{"formula": "baddeleyite-type HfO2", "case": "S_{O}-Ti_{Hf} complex, charge -1, spin 1/2, on the O site with 3 Hf at a mean 2.08 Å, about C1 symmetry, nucleus: O with 1 Ti at 2.12 Å and 3 Hf at 2.14 to 2.25 Å, 2.12 Å from the atom with the most spin", "xc": "HSE06", "a_iso(¹⁷O) [MHz]": 1.56, "anisotropic part b of the ¹⁷O hyperfine interaction (A∥ = a_iso + 2b) [MHz]": -2.13, "¹⁷O quadrupole coupling constant [MHz]": -0.80, "nuclear quadrupole coupling asymmetry η": 0.89, "spin-up minus spin-down electron count in the atom's Voronoi cell [electrons]": 0.018, "Np↑ − Np↓ in the atom's PAW sphere [electrons]": 0.002}
{"formula": "α-Al2O3", "sg": "R-3c", "case": "Cl_{O}-O_{i} complex, charge 0, spin 1/2, about C1 symmetry, nucleus: O with 4 Al at 1.78 to 2.03 Å, 2.2 Å from the atom with the most spin", "xc": "HSE06", "remark": "this charge is never the stable one", "a_iso(¹⁷O) [MHz]": -23.5, "anisotropic part b of the ¹⁷O hyperfine interaction (A∥ = a_iso + 2b) [MHz]": -6.01, "¹⁷O quadrupole coupling constant [MHz]": 1.95, "nuclear quadrupole coupling asymmetry η": 0.83, "spin-up minus spin-down electron count in the atom's Voronoi cell [electrons]": 0.032, "s-orbital spin population in the atom's PAW sphere [electrons]": 0.003}
{"formula": "monoclinic ZrO2", "sg": "P21/c", "case": "N_{O}-Sc_{Zr} complex, charge -1, spin 1/2, on the O site with 4 Zr at a mean 2.21 Å, about C1 symmetry, nucleus: O with 3 Zr at 2.05 to 2.18 Å, 2.83 Å from the atom with the most spin", "xc": "PBEsol on HSE06 geometries", "remark": "this charge is never the stable one", "a_iso(¹⁷O) [MHz]": -5.34, "anisotropic part b of the ¹⁷O hyperfine interaction (A∥ = a_iso + 2b) [MHz]": -5.88, "¹⁷O quadrupole coupling constant [MHz]": -0.54, "spin-up minus spin-down electron count in the atom's Voronoi cell [electrons]": 0.038}